Calculated properties

compound; space group; case; theory; remark; result
hexagonal N₂PbTi₄Zn; P6̄m2; +0.8% equibiaxial strain in (0001); DFT (LDA); -; "N(E) within ~0.2 eV of EF 0.585 states/eV per atom; strain energy Es 1.440 meV/atom; mean biaxial stress (tension positive) 2.267 GPa"
TiCo2IrSi5; P3m1; +1% biaxial strain in the (0001) plane; MS-PBEl; -; "N(E) within ~0.2 eV of EF 0.492 states/eV per atom; strain energy Es 2.187 meV/atom; mean biaxial stress (tension positive) 2.404 GPa"
tetragonal Al₂NbTi₃; P4/mmm; -; revTPSS; -; N(E) within ~0.2 eV of EF 0.836 states/eV per atom
orthorhombic CoFe₅; Amm2; ε = +2.4% along [100], all other strain components zero; DFT-HSE06; -; "N(E) within ~0.2 eV of EF 0.420 states/eV per atom; degree of spin polarisation around EF -52.92 %; largest local magnetic moment (spin contribution) 2.954 μB"
monoclinic FeIr₅; Pm; under 4 GPa pressure; DFT-r2SCAN; -; "N(E) within ~0.2 eV of EF 0.878 states/eV per atom; degree of spin polarisation around EF 13.94 %; largest local magnetic moment (spin contribution) 3.048 μB"
trigonal S₄Te₂V₂Zr; P3̄m1; in the unit cell of Hf₂ZrS₄Te₂; DFT (LDA); -; "N(E) within ~0.2 eV of EF 0.717 states/eV per atom; degree of spin polarisation around EF 83.33 %; largest local magnetic moment (spin contribution) 1.257 μB"
tetragonal CrFe₂Rh; I4/mmm; -; DFT-r2SCAN; doubtful; "N(E) within ~0.2 eV of EF 0.759 states/eV per atom; average Fermi velocity 3.690 10⁵ m/s; degree of spin polarisation around EF -57.86 %; G_VRH 75.01 GPa; E_Hill 195.2 GPa; elastic modulus C11 211.8 GPa"
tetragonal Ge₂Ni₂PtTi; P4mm; -; DFT-HSE06; -; N(E) within ~0.2 eV of EF 0.756 states/eV per atom
tetragonal Ge₂HfNiPd₂; P4̄m2; -; AM05; -; N(E) within ~0.2 eV of EF 0.680 states/eV per atom
orthorhombic Ge₄HfMo₂Ti₃; Amm2; in the unit cell of HfZr₃Mo₂Ge₄; OFR2; -; N(E) within ~0.2 eV of EF 0.451 states/eV per atom
orthorhombic FeLa; Cmcm; -; rSCAN; -; "N(E) within ~0.2 eV of EF 0.982 states/eV per atom; average Fermi velocity 3.346 10⁵ m/s; degree of spin polarisation around EF -24.04 %; largest local magnetic moment (spin contribution) 2.468 μB"
tetragonal CaPdSr₃; I4mm; in the unit cell of BaSr₃Pd; AM05; -; N(E) within ~0.2 eV of EF 0.759 states/eV per atom